{"formula": "Al", "case": "(111) face, d_slab = 9.3 Å", "xc": "GGA-PBEsol", "vacuum work function [eV]": 4.1, "lab value": "work function = 4.24 eV (fcc, single crystal, (111) face)"}